First-principles data

CuGa3Ni12 (space group P4/mmm, tetragonal) was studied in DFT (r2SCAN), where its avg. Bader charge (Ni) equals -0.12 e, its avg. Bader charge (Cu) equals 0.04 e and its avg. Bader charge (Ga) equals 0.46 e. MgPa2Rb2Te6 (space group C2/m, monoclinic) was studied in r2SCAN+rVV10, where its electron band mass equals 4.10 m₀. Cu2ZnZr (space group F-43m, cubic) was studied in DFT (r2SCAN), where its λ_dip (reflectance) equals 550 nm and its dip reflectivity R_dip equals 38 %. AgBa4 (space group Pm-3m, cubic) was studied in DFT (r2SCAN), where its Ba–Ag nearest-neighbor distance equals 3.33 Å and its first-neighbor distance r(Ba–Ba) equals 4.71 Å. Within DFT (r2SCAN), ZrTi2Fe3 (space group P4/mmm) is found to have a volume of 14.6 Å3/atom. Within DFT (r2SCAN), Al2Li2PdPtSc2 (space group P-4m2, tetragonal) is found to have a bare conduction-electron plasma energy Ep of 3.73 eV, a minimum Drude plasma frequency over polarization directions of 3.62 eV, an energy of the lowest-lying plasmon of 1.22 eV, a photon-energy span of the clear window above the plasmon of 0.00 eV, a solar absorptance of an opaque sample of 53 % and a visible light transmittance of a 10 nm film of 26 %. Within DFT (r2SCAN), Ca4Mg3Zn2 (space group C2/m, monoclinic) is found to have a n(Zn 3d) per atom summed over filled states of 10 and a barycentre of the filled part of the Zn 3d band referenced to the Fermi energy of -7.34 eV. Within r2SCAN shifted to the HSE06 gap, Ag2FeGeSe4 (space group Pmn21, orthorhombic) is found to have a calculated optical absorption onset relative to Eg of 0.10 eV, a direct-transition absorption onset at α = 10 × 10⁴ cm⁻¹ of 1.67 eV, a direct-transition absorption coefficient α(589 nm) of 14 per μm and a maximum theoretical PV efficiency for a 0.5-micrometer-thick absorber (direct absorption only) of 30.5 %. C2Cr3Ge (space group P63/mmc, hexagonal) was studied in DFT (r2SCAN), where its main component Vzz of the EFG tensor at Ge equals -20.6 ×10²¹ V/m², its Ge quadrupolar asymmetry parameter ηQ equals 0.00, its abs(CQ) for Ge equals 97.7 MHz, its highest ν_NQR(Ge) equals 16.3 MHz, its main component Vzz of the EFG tensor at C equals 0.45 ×10²¹ V/m² and its C quadrupolar asymmetry parameter ηQ equals 0.00. As2PuZr (space group R-3m, rhombohedral) was studied in DFT (r2SCAN), where its D(EF) with spin-orbit interaction equals 0.16 per eV per atom. CGa2Ru2Sr (space group P4/mmm, tetragonal) was studied in DFT (r2SCAN), where its n(Ru 4d) per atom summed over filled states equals 7.2, its barycentre of the filled part of the Ru 4d band referenced to the Fermi energy equals -2.87 eV, its n(Ga 4s) per atom summed over filled states equals 1.2, its barycentre of the filled part of the Ga 4s band referenced to the Fermi energy equals -6.96 eV, its n(Ga 4p) per atom summed over filled states equals 2.2 and its barycentre of the filled part of the Ga 4p band referenced to the Fermi energy equals -2.90 eV. Ag2GeTe4Zn (space group I-4, tetragonal) was studied in r2SCAN+rVV10, where its hole effective mass in the ab plane equals 0.47 m₀ and its hole eff. mass (c direction) equals 0.24 m₀. Y6Al3O (space group Cmc21) was studied in DFT (r2SCAN) (remark: metallic, and in good metals electrons carry most of the heat), where its ratio of bulk modulus to shear modulus equals 2.05, its speed of longitudinal sound waves equals 4.87 km s⁻¹, its transverse sound velocity equals 2.64 km s⁻¹, its average sound speed v_avg equals 2.95 km s⁻¹, its TD equals 298 K and its minimum phonon thermal conductivity equals 0.65 W/mK. Within DFT (r2SCAN), ZrPd6In5 (space group Immm) is found to have a real part ε1 of the complex permittivity for 633 nm light of -6.0 and an imaginary part of the relative permittivity at 633 nm of 17. Within DFT (r2SCAN), CeN2TeZr (space group P21/m, monoclinic) is found to have a main component Vzz of the EFG tensor at Zr of 11.1 ×10²¹ V/m², a Zr quadrupolar asymmetry parameter ηQ of 0.51, an abs(CQ) for Zr of 47.1 MHz, a highest ν_NQR(Zr) of 13.5 MHz, a main component Vzz of the EFG tensor at Te of -3.56 ×10²¹ V/m² and a Te quadrupolar asymmetry parameter ηQ of 0.73. Within DFT (r2SCAN), As4BaNi2Sr (space group Amm2, orthorhombic) is found to have a Drude plasma energy ħΩ_p of 3.34 eV, a root-mean-square Fermi velocity of 5.01 ×10⁵ m/s, a ρ0λ product of 23.9 ×10⁻¹⁶ Ω m², a smallest principal plasma frequency of 2.03 eV, a largest principal plasma frequency of 4.09 eV and a ρλ product along the best axis of 17.0 ×10⁻¹⁶ Ω m². Within r2SCAN+rVV10, C5H6O4S3 (space group C2/c) is found to have a shear modulus of 8.8 GPa, a tensile modulus of 22.7 GPa, a Poisson ratio of 0.29, a mass density of 1.86 g cm⁻³, a bulk modulus B of 17.6 GPa and an AU of 0.78. Ac2ErO6Sc (space group P21/c, monoclinic) was studied in DFT (r2SCAN), where its electron effective mass mn* (density of states) equals 1.2 m₀, its 300 K effective density of conduction-band states NC equals 3.3e+19 cm^-3, its gap to the next-higher conduction band equals 0.16 eV, its hole effective mass equals 3.6 m₀, its density of states effective mass of holes equals 6.0 m₀ and its valence band effective density of states Nv at 300 K equals 3.7e+20 cm^-3. Within DFT (r2SCAN), Sb3Sn3Ti10 (space group P-62m, hexagonal) is found to have a n(Sb 5s) per atom summed over filled states of 1.5, a barycentre of the filled part of the Sb 5s band referenced to the Fermi energy of -10.54 eV, a n(Sb 5p) per atom summed over filled states of 3.7 and a barycentre of the filled part of the Sb 5p band referenced to the Fermi energy of -3.96 eV. Within hybrid DFT (HSE06), As2KSe4 (space group P-1, triclinic) is found to have a calculated band gap of 1.78 eV. Within hybrid DFT (HSE06), Sr2Ge2Se5 (space group P21/c) is found to have a calculated smallest direct band-gap energy Eg,dir of 2.15 eV and a calculated E_gap with SO coupling of 2.14 eV. La8Si2Zn (space group C2/m, monoclinic) was studied in DFT (r2SCAN), where its volume equals 30.0 Å3/atom. Within DFT (r2SCAN), Sc6ZnAl3 (space group P21/m) is found to have a n(Sc 3d) per atom summed over filled states of 1.9, a barycentre of the filled part of the Sc 3d band referenced to the Fermi energy of -1.34 eV, a n(Zn 3d) per atom summed over filled states of 9.9, a barycentre of the filled part of the Zn 3d band referenced to the Fermi energy of -7.21 eV, a n(Al 3p) per atom summed over filled states of 2.6 and a barycentre of the filled part of the Al 3p band referenced to the Fermi energy of -2.21 eV. Within r2SCAN+U, Cs2F6TlW (space group Fm-3m, cubic) is found to have a Js of 0.17 T. Within DFT (r2SCAN), CuMg3Sn2S8 (space group Imm2) is found to have a total magnetic moment per atom of 0.07 μB/atom. Within r2SCAN+rVV10, Ba3O (space group Cmme, orthorhombic) is found to have a mean Ba Bader volume of 65.4 Å³ and a mean O Bader volume of 19.3 Å³. Ca4PdZn3 (space group Pmm2, orthorhombic) was studied in DFT (r2SCAN), where its ΔHf equals -0.39 eV atom⁻¹. Within r2SCAN+U, NiO24P6V5 (space group P1, triclinic) is found to have an avg. Bader charge (Ni) of 1.47 e, an avg. Bader charge (V) of 2.09 e, an avg. Bader charge (P) of 3.90 e and an avg. Bader charge (O) of -1.47 e. Co2MgNa3O6 (space group C2, monoclinic) was studied in r2SCAN+U, where its largest spin magnetic moment in an atom-centered sphere equals 1.12 Bohr magnetons. Mn2Ni3Pt3 (space group Pmmm, orthorhombic) was studied in DFT (r2SCAN), where its main component Vzz of the EFG tensor at Mn equals 1.12 ×10²¹ V/m², its Mn quadrupolar asymmetry parameter ηQ equals 0.90, its abs(CQ) for Mn equals 8.94 MHz and its highest ν_NQR(Mn) equals 2.40 MHz. Au2BiSb (space group Pmmn, orthorhombic) was studied in r2SCAN+rVV10, where its mean Au Bader volume equals 22.8 Å³, its mean Bi Bader volume equals 27.0 Å³ and its mean Sb Bader volume equals 24.3 Å³. Fe2VTe3 (space group P21/m) was studied in r2SCAN+rVV10, where its calculated E_gap with SO coupling equals 0.00 eV.